First-principles data

Crystal, Space group, Case, Theory, Remark, Result
non-crystalline ZrSiO₄, -, one H2 molecule, rev-vdW-DF2 on r²SCAN+rVV10 geometries, not checked against measurements; a learned potential made the glass, "energy barrier for permeation from the gas phase to the highest saddle point on the most favourable path through the glass, median across 5 simulation cells 0.96 eV; median of ETS − E_min for diffusion over 5 cells (TS: highest point of the easiest path through the glass, min: lowest-energy site) 1.09 eV"
a-InGaZnO (In:Ga:Zn = 1:3:6), -, "Zn atom (bonded to 4 O; 2.52 Å from the defect) at interstitial H (charge +1; as a hydroxyl; nearest metals Zn at 2.5 Å, Ga at 2.7 Å, In at 2.8 Å, Zn at 3.0 Å and Zn at 3.1 Å)", HSE06 on r²SCAN geometries, such values missed their lab check; a learned potential made the glass, C_Q(⁶⁷Zn) -23.8 MHz
zincblende SiGe, -, "interstitial vanadium, an ordered alloy, charge 0, spin 1/2, about C3v symmetry, nucleus: Ge with 4 Si at 2.38 to 2.40 Å, 4.91 Å from the atom with the most spin", DD-PBE0 on HSE06 geometries, the ground state is unsure; the isotropic part lacks core polarization, ⁷³Ge Fermi contact hyperfine interaction -23.6 MHz; uniaxial part (A∥ − A_iso)/2 of the Ge-73 hyperfine tensor -1.76 MHz
a bilayer of HfSSe (Se-Hf-S from the bottom) on ZrS2 in AbC AbC stacking, -, "sites lettered from the bottom, anions in capitals, strained to a common lattice", r²SCAN+rVV10, not checked against measurements, distance from the top atomic plane of the lower layer to the bottom atomic plane of the upper layer 3.061 Å; dipole potential step (upper vacuum relative to lower vacuum) 67.4 mV; in-plane rigid-layer mode frequency 18.2 cm⁻¹; rigid-layer LBM frequency 34.7 cm⁻¹; bottom-to-top interlayer electron transfer Δn -0.88 ×10¹² cm⁻²
reaction Ru(tmm)(CO)3* → Ru(CO)3* + tmm* on Al-terminated RuAl(100) precovered with 5.0 C2H5 per nm², -, "1.61 nm² cell, tmm: trimethylenemethane", RPBE//rev-vdW-DF2, DFT didn't follow the whole path, transition-state energy relative to the gas-phase reactant 4.20 eV
"hydroxylated m-HfO₂(-111), OH_t = 2.3 nm⁻² and OH_br = 2.3 nm⁻² (t = terminal, br = bridging)", -, "reaction O-SiH2(NHtBu)* + H2O → O-SiH2(OH)* + tBuNH2 (co-reactant's ligand exchange; following O-H* + SiH2(NHtBu)2 → O-SiH2(NHtBu)* + tBuNH2; the grafted Si is bonded to two O of the surface), surface cell area 1.31 nm²", HSE06-D3(BJ)//r²SCAN+rVV10, r2SCAN+rVV10 missed its lab check on barriers; a higher saddle may lie on the way; other bonds change too; the barrier may be largely the molecule's release from another site, "energy barrier of the reverse surface reaction, from adsorbed products 1.68 eV"
Cu3Al, Pmmn, "free-standing 0.42 nm thick (100) film, with the a axis shorter than b, 2 atomic layers, 300 K, current along [010]", DFT-r2SCAN, not checked against measurements, Sharvin conductance per unit width with EF shifted by -0.2 eV 5.31 G₀/nm; Sharvin conductance per unit width with EF shifted by -0.1 eV 5.88 G₀/nm; Sharvin conductance per unit width with EF shifted by +0.1 eV 6.62 G₀/nm; Sharvin conductance per unit width with EF shifted by +0.2 eV 6.63 G₀/nm
gaseous Zr(OMe)4(NCMe)⁺, -, "doublet, cation of: (acetonitrile)tetramethoxozirconium", ωB97X-D3(BJ), -, "stockholder (Hirshfeld) charge on Zr 0.83 e; lowest Hirshfeld charge on a single methoxo ligand -0.15 e; highest Hirshfeld charge on a methoxy ligand 0.27 e; ligand charge (Hirshfeld), acetonitrile 0.34 e; Hirshfeld Nα − Nβ for the Zr atom 0.00; lowest Hirshfeld spin population on any one OMe ligand 0.00"
monoclinic (P21/c) Hf0.5Zr0.5O2 with Sc on 9.38% of the cation sites and P on 9.38% of the cation sites, -, "stress-free, one quasi-random Hf13Zr13Sc3P3O64 cell", DFT (LDA), not checked against measurements, "min(apc, bpc, cpc) 5.096 Å; intermediate pseudo-cubic cell parameter 5.136 Å; longest cell edge in the pseudocubic setting 5.293 Å"
the aqueous reaction SiF3(CH=CH2) + HF → CH2(=CH2) + SiF4, -, "undissociated molecules at 1 mol/L in pure water, no explicit solvent", LC-ωPBE-D3(BJ)/SMD//B3LYP-D4, checked against only a few measurements; the continuum hydrates HF too weakly, ΔrG(25 °C) -96.7 kJ mol⁻¹
the reaction CH3CH2I* → C2H5* + I* on Mo(110) precovered with 1.8 CH2CHCHCH2 per nm², -, 1.12 nm² cell, harmonic transition-state theory on RPBE//rev-vdW-DF2, the layer has a lower arrangement that the search missed; the saddle is mainly another motion than the bond's breaking; further bonds break past the saddle, log10 kf(200 °C) in s⁻¹ 10.7; log10 kf(300 °C) in s⁻¹ 11.1; log10 kf(400 °C) in s⁻¹ 11.3; log10 of the backward rate constant in site⁻¹ s⁻¹ at 300 °C and unit coverages -2.7
amorphous In-Zn mixed oxide with a molar In-to-Zn ratio of 1:3, -, "In atom (bonded to 5 O; 2.99 Å from the defect) at an O vacancy with one H 3.4 Å away (charge -1; as H on metal; the missing O was bonded to 3 In and 1 Zn; the metals nearest to the vacant site are In at 1.7 Å, Zn at 2.0 Å, Zn at 2.2 Å, Zn at 2.7 Å and Zn at 3.0 Å)", HSE06 on r²SCAN geometries, "such values missed their lab check, which had only other elements; a learned potential made the glass; it may ionize in a larger cell; metals trap two of the electrons, and in HSE06 such forms are almost never as stable as charge +1", QCC C_Q for In-115 187 MHz